Computed values

hexagonal La2O3 (P-3m1), vacancy of O next to a vacancy of O, charge +1, spin 1/2, on the O site with 6 La at a mean 2.73 Å and the O site with 4 La at a mean 2.39 Å, about Cs symmetry, nucleus: La with 6 O at 2.35 to 2.62 Å, 4.02 Å from the atom with the most spin | DFT-HSE06 (remark: hardly checked against measurements for such a metal; the orbital term is left out, and may be large; the isotropic part lacks core polarization) | ¹³⁹La isotropic hyperfine coupling constant: 153 MHz | axial component T of the ¹³⁹La A-tensor (A∥ = a$_{iso}$ + 2T): 7.58 MHz